DFT results

When TlSrPb3V3O12 [P-1] is calculated with r2SCAN, the magnetic moment is 0.00 μB per atom.
We ran r²SCAN+rVV10 on cubic Rb3Sb [Fm-3m] and found that its magnetic moment is 0.00 μB per atom.
When CoAlSi [F-43m] is calculated with r2SCAN, the magnetic moment is 0.00 μB per atom.
We ran r2SCAN on Cu6CdAl8ThO24 [Pm-3] and found that its magnetic moment is 0.00 μB per atom.
We ran r2SCAN on Ti4NiAg5 [P4/mmm] (remark: the magnetic order is undecided) and found that its magnetic moment is 0.00 μB per atom.
When Zr32BC24N7 [P4/mmm] is calculated with PBEsol, the magnetic moment is 0.00 μB per atom.
We ran r2SCAN on LiBaSrOsO6 [F-43m] and found that its magnetic moment is 0.10 μB per atom.
When Ca3IrO6 [R-3] is calculated with r2SCAN, the magnetic moment is 0.00 μB per atom.
We ran r2SCAN on Li2ZnSnSe2S2 [P21] and found that its magnetic moment is 0.00 μB per atom.
When ordered Mg0.75Zn0.25Se [P-43m] is calculated with HSEsol, the magnetic moment is 0.00 μB per atom.
We ran HSEsol on K6Si2H5S4F [P21] and found that its magnetic moment is 0.00 μB per atom.
When ZnTeO4 [P21/c] is calculated with HSE06, the magnetic moment is 0.00 μB per atom.
We ran r2SCAN on CuNi2Se6 [Pbca] and found that its magnetic moment is 0.00 μB per atom.
We ran r2SCAN on Li3Ta6W2Ir8Al5Sn3 [R3m] and found that its magnetic moment is 0.00 μB per atom.
We ran r2SCAN on Y3RhSb3 [P3m1] and found that its magnetic moment is 0.00 μB per atom.
We ran revTPSS on SmAl4C3N [C2/m] (remark: 4f moments left out) and found that its magnetic moment is 0.00 μB per atom.
When PbCu4Au3O12 [Im-3] is calculated with r2SCAN, the magnetic moment is 0.00 μB per atom.
We ran r2SCAN on Mg3Pt [P63cm] and found that its magnetic moment is 0.00 μB per atom.
When AlO(OH) [C2/m] is calculated with r2SCAN, the magnetic moment is 0.00 μB per atom.
When Nb2MnFeSi2 [P21/m] is calculated with r2SCAN, the magnetic moment is 0.00 μB per atom.
We ran HSE06 on CuNb2O6 [P21/c] and found that its magnetic moment is 0.00 μB per atom.
When MgPtV2O8 [C2/m] is calculated with r²SCAN+U, the magnetic moment is 0.00 μB per atom.
When AgCuHgSnS4 [I-4] is calculated with HSE06, the magnetic moment is 0.00 μB per atom.
When K2Yb7 [P-3m1] is calculated with r²SCAN+rVV10, the magnetic moment is 0.07 μB per atom.